DFT results

Q: What does r2SCAN on r2SCAN+rVV10 geometries give for the adsorbed product of the step O-H* + SiH2I2 → O-SiH2I* + HI on amorphous SiO2 surface at a coverage of 4.1 OH per nm² (surface concentration Γ = 0.69 nm⁻²) (remark: one small patch, and a learned potential made the glass; the surface is metastable, as it has a lower form; the product may have lower forms)?
A: The vacuum level with the adsorbate relative to that of the adsorbate-free surface is 0.09 eV.